Calculated properties

According to rev-vdW-DF2, CH3C(CH)O on Ir(100) has a shortest adsorbate-to-substrate C–Ir bond distance of 2.04 angstrom, a shortest adsorbate-to-substrate O–Ir bond distance of 2.13 angstrom, an adsorbate C–H bond length of 1.10 angstrom, a maximum C–C bond distance in the adsorbate of 1.50 angstrom and an adsorbate C–O bond length of 1.35 angstrom.